First-principles data

Formula & Symmetry & System & Theory & Remark & Result \\
\hline
interstitial F at the coincidence interface of Al3Sc(111) with two sheets of graphene & - & one solute atom per 0.87 nm², matched at 3:16 surface cells, rotated by 30°, graphene strained by 1.8% and 1.8% & RPBE+D4 & the same calculation in r2SCAN missed its lab check; an idealized interface, with no sites tried inside the graphene & segregation-induced change in the ideal work of separation per solute atom left on the graphene side (Rice-Wang, negative = embrittling) 3.50 eV \\
a (110) superlattice of rutile TiO2 and SiO2 & - & 2 and 2 cation planes in turn, stress-free, space group Pma2, the ideal rutile cell's axes a ≤ b, single domain at 0 K and fixed strain & LDA & the same calculation in r2SCAN+rVV10 missed its lab check; functionals disagree on whether it's polar; the cell is polar, so this may be a frozen ferroelectric's response; its symmetry isn't settled; undoped rutile TiO2 comes out much too soft & out-of-plane dielectric constant between fields of ±1 MV/cm 23.1; out-of-plane polarisation induced by a field of 1 MV/cm 1.95 μC cm⁻²; stored energy density at an out-of-plane field of 1 MV/cm 0.94 J/cm³ \\
amorphous In-Ga-Zn oxide (In:Ga:Zn = 2:1:3) & - & O atom (bonded to 1 In, 1 Ga and 1 Zn; 2.54 Å from the defect) at an O vacancy (charge 0; the missing O was bonded to 1 In, 1 Ga and 2 Zn; nearest metals Ga at 1.7 Å, In at 1.9 Å, Zn at 2.0 Å, Zn at 2.6 Å and Ga at 2.8 Å) & HSE06 on r2SCAN geometries & such values missed their lab check; a learned potential made the glass; it may ionize in a larger cell & nuclear quadrupole coupling constant C_Q of ¹⁷O 5.39 MHz \\
amorphous HfO2 with 6.7 OH per nm², after adsorbing 0.8 HF per nm² & - & 1.20 nm² cell & HSE06//r2SCAN+rVV10 & a rebuilt layer, which a real surface needn't reach; one patch of a glass that a learned potential made & valence band maximum of the slab relative to vacuum -6.34 eV; lowest unoccupied state of the slab, referenced to the vacuum level -1.10 eV \\
amorphous Ga-Zn-O with Ga:Zn = 1:2 & - & O atom (neighbours Ga at 1.90 Å (which has 3 O), Zn at 1.97 Å (4 O), Zn at 2.02 Å (4 O), Zn at 2.05 Å (4 O); 2.77 Å from the defect) at an O vacancy (charge +1; the missing O was bonded to 1 Ga and 3 Zn; nearest metals Ga at 1.7 Å, Zn at 1.8 Å, Zn at 2.6 Å, Zn at 2.6 Å and Zn at 3.5 Å) & HSE06 on r2SCAN geometries & not checked against measurements; a learned potential made the glass; this form is never the stable one in HSE06 & one-third of the trace of the ¹⁷O hyperfine tensor -64.5 MHz; smallest-magnitude principal value of the ¹⁷O hyperfine tensor -52.2 MHz; ¹⁷O hyperfine coupling Ayy (intermediate-magnitude principal value) -52.6 MHz; oxygen-17 principal hyperfine parameter A of largest magnitude -88.8 MHz \\
a-Si₃N₄ with 4.3 NH₂/nm² and 4.3 NH/nm² & - & reaction [C2F3O2]* + Ru(EtCp)2 → EtCp* + [C2F3O2]Ru(EtCp) (Ru(EtCp)2 = bis(ethylcyclopentadienyl)ruthenium) at a full inhibitor layer of CF3COOH (bound by CF3COOH + NH2* → C2O2F3* + NH3; 3.4 per nm²), less one molecule per cell,, 1.16 nm² cell & HSE06-D3(BJ)//r2SCAN+rVV10 & not checked against measurements; from a constrained structure, not a true saddle; its edge-sharing tetrahedra may be unusually reactive; one patch of a glass that a learned potential made; the slab has a lower form & apparent barrier (transition state vs. separated reactants) 4.54 eV; activation barrier from the adsorbed state 5.35 eV \\
2H-tungsten diselenide & - & Er incorporated on the W sublattice & HSE06 & a charge may not be stable; not checked against measurements; 4f levels left out & (-3/-2) CTL above the VBM 1.44 eV; (-3/-2) CTL below the CBM 0.07 eV \\
Si₂N₂O (amorphous) & - & reaction Si-O + H2 → Si-H + H-O of one molecule with one Si-O bond, at one 1.64 Å bond picked for a low transition state, with the attacked Si bonded to 1 O and 3 N, and the leaving O to 2 Si at an angle of 115° to the bond & PBE0-D3(BJ) on r2SCAN+rVV10 geometries & a learned potential made the glass; the attacked bond doesn't fully break & calculated HOMO–LUMO gap of the transition-state cell at Γ 5.45 eV; calculated band gap Eg of the simulation cell (Γ point, product) 5.48 eV \\
GaAl7N8 & Cm & Fe on Ga's site, an ordered alloy & r²SCAN & - & Bader charge of the Fe atom in charge state +2 1.57 e; Bader charge of the Fe atom in charge state +1 1.55 e; Bader charge of the Fe atom in charge state 0 1.52 e; Bader charge of the Fe atom in charge state -1 1.17 e \\
wet-etch step in which HF₂⁻(aq) breaks the Ge-Ge bond of Ge(SiH₃)₂(OH)-GeH₃ (cluster model of SiGe) & - & 3 further explicit waters, etchant at 1 mol/L, direct path with no adduct & ωB97M-V/SMD//B3LYP-D4 & this method missed its lab check & G(reactant complex) − G(separated reactants) at 25 °C 22.3 kJ mol⁻¹; relative Gibbs free energy of TS1 (Ge-F bond making, Ge-Ge bond breaking, 25 °C, separated reactants = 0) 124.3 kJ mol⁻¹; Gibbs energy of the first intermediate relative to the separated reactants (with the bond broken and a new group on the center, 25 °C) 116.3 kJ/mol; Gibbs free energy of TS2 (Ge–F bond formation and 2 H transfers) relative to the separated reactants at 25 °C 134.2 kJ mol⁻¹; free energy of intermediate 2, with the bond cleaved and a new group on the centre, relative to the isolated reactants at 25 °C 125.8 kJ mol⁻¹; relative free energy of the product complex (PC) at 25 °C, with the sum of the isolated reactants set to zero 6.1 kJ mol⁻¹ \\
Cl occupying the Ru sublattice at the Σ9 (221)[11̄0] symmetric tilt boundary of CsCl-structured RuAl & - & 3.75 solute atoms per nm² & r²SCAN & the solute changed the boundary's structure & smallest distance between an chlorine atom and any aluminum atom 2.45 angstrom; smallest distance between an chlorine atom and any ruthenium atom 2.47 angstrom; q_Bader(Cl solute) -0.84 e; normal expansion relative to the clean grain boundary 0.33 angstrom \\
gallium nitride (GaN) & - & Ga vacancy defect, net spin 0 μB at charge +1 and 1 μB at charge 0, in a metastable form at charge 0 & DD-r2SCAN & the spin is unsure; may be a broken-symmetry spin state; such barriers missed their lab check, and real ones can be far lower & Marcus-theory energy barrier to hole capture, initial charge 0 0.09 eV \\
am-SiO₂ with a surface OH concentration of 4.1 per nm² & - & Mo atom (in a molecule with no bond to the surface; bonded to 6 C) of intact adsorbed Mo(CO)6, coverage 0.69 per nm² & HSE06 ΔSCF on r2SCAN+rVV10 geometries & its lab check passed, but had no case like this; one small patch, and a learned potential made the glass; the surface is metastable, as it has a lower form; its calibration, in a metal, may not carry over; less sure for a transition metal in a compound & Mo 3d5/2 BE (vs. E_vac of the adsorbate-free surface, one-point calibration to experiment) 234.34 eV \\
O2 on Se's site in free-standing monolayer 1T-ZrSe2 & - & - & HSE06 & - & q at EF = E_VBM + Eg/2 0.00 e; q_max (stable charge states) 0.00 e; lowest stable charge state -2 e \\
amorphous InGaZnO₄ cooled from the melt at 270 K/ps & - & In atom (bonded to 5 O; 2.57 Å from the defect) at interstitial H (charge +1; as a hydroxyl; nearest metals In at 2.6 Å, In at 2.7 Å, In at 2.8 Å, Ga at 2.8 Å and Zn at 2.9 Å) & LAK on r2SCAN geometries & such values missed their lab check, which had only other elements; a learned potential made the glass; includes a lasting rearrangement of the glass & ¹¹⁵In NMR quadrupolar coupling parameter C_Q -161 MHz \\
gaseous TeI2⁺ & - & doublet, cation of: tellurium diiodide & ωB97X-D3(BJ) & - & mode 1 harmonic frequency (3 modes sorted low to high) 72 cm-1; mode 2 harmonic frequency (3 modes sorted low to high) 251 cm-1; mode 3 harmonic frequency (3 modes sorted low to high) 258 cm-1 \\
Si(100)-(2×1), with one Cl on each dimer atom & - & Ga atom (in C2H6Ga; bonded to 2 C, and to Cl of the surface) of reacted GaMe3 (split into C2H6ClGa (with Cl from the slab, with no bond to the surface) and CH3 (on Si)), coverage 0.85 per nm² & r2SCAN ΔSCF on r2SCAN+rVV10 geometries & its lab check passed, but had no case like this; its calibration, in a metal, may not carry over; other products may be lower & Ga 2p3/2 BE (vs. E_vac of the adsorbate-free surface, one-point calibration to experiment) 1123.19 eV \\
sublimation In2(dmap)2(Me)4(s) → In2(dmap)2(Me)4(g) & - & molecular crystal, space group P21/c, 4 formula units per primitive cell, an ordered model of a disordered crystal & r2SCAN-D4//rev-vdW-DF2 & the same calculation in rev-vdW-DF2 missed its lab check on differences between like compounds & ΔE_sub (static, no vibrations) 114.1 kJ mol⁻¹; sublimation enthalpy at 298 K from the static energy with a −2RT correction 109.1 kJ mol⁻¹; D4 contribution to ΔE_sub (static) 75.5 kJ mol⁻¹ \\
the reaction CH3O* → CH3* + O* on Ru(10-15) & - & - & optB88-vdW//rev-vdW-DF2 & not checked against measurements & surface reaction energy ΔE, each adsorbate in its own cell -0.85 eV \\
fcc Cu(001) / Al-terminated CsCl-type RuAl(001) junction & - & listed from the bottom up, matched at 13:10 surface cells, strained by up to 1.7%, each crystal's close-packed rows turned from the last one's by 15° & r²SCAN & an idealized interface & lower copper net Bader charge per unit area -6.7 e/nm²; net Bader charge per unit area of the upper RuAl 6.7 e/nm² \\
LaRuSi2 & P21/m & r2SCAN structure, axes b < a < c & r2SCAN with spin–orbit coupling + Boltzmann transport with a constant mean free path & the same calculation in r2SCAN missed its lab check & apparent carrier conc. n_Hall at 295 K (from magnitude of avg. RH) 2.99 ×10²² cm⁻³; Hall-effect mobility at 295 K per nm of carrier mean free path 0.995 cm²/(V s) \\
gas-phase ion-pair formation e⁻ + NHiPr → (CH3)2CNH⁺ + H⁻ + e⁻ & - & parent molecule: isopropylaminyl radical & PBE0-D3(BJ)//ωB97X-D3(BJ) & not checked against measurements & thermochemical threshold Eth(0 K) 9.34 eV \\
inverse spinel zinc orthostannate & P4₁22, No. 91 & Y incorporated on the Zn sublattice, on the 4c site with 4 O neighbours at a mean 1.99 Å, with the pure elements as reservoirs & r2SCAN with HSE06 band edges & not checked against measurements & defect formation energy E^f for a mid-gap Fermi level -5.55 eV; lowest-formation-energy charge state at midgap 1 e \\
amorphous oxide with a metal composition of In:Ga:Zn = 1:3:6 & - & 13 O atoms (those within 4 Å of the defect) at an O vacancy holding one H (charge +1; as H on metal; the missing O was bonded to 2 In, 1 Ga and 1 Zn; nearest metals In at 1.8 Å, Zn at 2.2 Å, Ga at 2.2 Å, In at 2.5 Å and Zn at 3.4 Å) & r²SCAN & not checked against measurements; a learned potential made the glass; includes a lasting rearrangement of the glass; without the cell's charged background, about 0.2 eV higher per unit of positive charge & mean initial-state ΔEB(O 1s) relative to the same atoms with no defect 0.16 eV \\